Simulation summary

Q: What does r2SCAN give for ordered ZnS0.6Se0.4 [R3m]?
A: The lattice parameter along the a axis is 3.886 Å and the c-axis length is 47.71 Å.

Task: estimate the PBEsol result for cobalt aluminide [P6_3/mmc].
Answer: lattice parameter along the a axis 2.681 Å and c-axis length 7.651 Å

Task: estimate the PBEsol result for the Zn_Ga defect (next to 3 As and 1 Sb) in Ga3AsSb2 [P3m1] (site fraction 1/12).
Answer: lattice parameter along the a axis 4.208 Å, c-axis length 10.36 Å, average distance from the dopant site to its 4 nearest neighbors 2.525 Å and atomic volume change ΔΩ/Ω_0 -0.819 %

Task: estimate the PBE result for the Sn_Y defect in yttrium fluoride [Pm-3m] (site fraction 1/8).
Answer: lattice parameter along the a axis 4.372 Å, average distance from the dopant site to its 6 nearest neighbors 2.176 Å and atomic volume change ΔΩ/Ω_0 -0.265 %

Q: What does PBEsol give for the In_Cd defect in cadmium tin phosphide [R3m] (site fraction 1/7)?
A: The lattice parameter along the a axis is 4.190 Å, the c-axis length is 20.12 Å, the average distance from the dopant site to its 4 nearest neighbors is 2.537 Å and the atomic volume change ΔΩ/Ω_0 is 0.680 %.

Q: What does PBE+D3(BJ) give for the As_S defect (next to 2 Si) in ordered Sn0.5Si0.5S2 [P-4m2] (site fraction 1/16)?
A: The lattice parameter along the a axis is 3.545 Å, the c-axis length is 11.00 Å, the average distance from the dopant site to its 2 nearest neighbors is 2.392 Å and the atomic volume change ΔΩ/Ω_0 is 0.793 %.

Q: What does PBEsol give for the Ge_Bi defect in rhombohedral BiAlO3 (site fraction 1/8)?
A: The lattice parameter along the a axis is 5.347 Å, the c-axis length is 13.27 Å, the average distance from the dopant site to its 6 nearest neighbors is 2.221 Å and the atomic volume change ΔΩ/Ω_0 is -0.418 %.

Task: estimate the PBE result for Ge2Si5C [I-4].
Answer: lattice parameter along the a axis 5.262 Å, c-axis length 10.37 Å, ρ 3.442 g/cm³, average nearest-neighbor distance ⟨d_NN⟩ 2.118 Å and shortest interatomic distance 1.953 Å

Q: What does PBE+D3(BJ) give for PbCdTe2 [R3m]?
A: The lattice parameter along the a axis is 4.534 Å, the c-axis length is 24.98 Å, the ρ is 6.437 g/cm³, the average nearest-neighbor distance ⟨d_NN⟩ is 2.885 Å and the mean layer spacing is 8.327 Å.

Q: What does PBEsol give for LaCu2Si2 [I4/mmm]?
A: The lattice parameter along the a axis is 4.104 Å, the c-axis length is 9.854 Å, the ρ is 6.447 g/cm³, the average nearest-neighbor distance ⟨d_NN⟩ is 2.553 Å and the shortest interatomic distance is 2.405 Å.
When LaCu2Si2 (I4/mmm) is measured, a = 4.152, c = 9.932 Å (ThCr2Si2 type, powder, 300 K, X-ray diffraction).

Q: What does r2SCAN give for Au substituting for Pt in K2PtC2 [P-3m1] (1 in 6)?
A: The lattice parameter along the a axis is 5.143 Å, the c-axis length is 5.213 Å, the average distance from the dopant site to its 2 nearest neighbors is 1.985 Å and the atomic volume change ΔΩ/Ω_0 is 0.662 %.

Task: estimate the LDA result for Ge substituting for Ga (site 2 of 2) in InGa2AlAs4 [P1] (1 in 8).
Answer: lattice parameter along the a axis 4.063 Å, b lattice parameter 7.027 Å, c-axis length 7.039 Å, average distance from the dopant site to its 4 nearest neighbors 2.471 Å and atomic volume change ΔΩ/Ω_0 1.022 %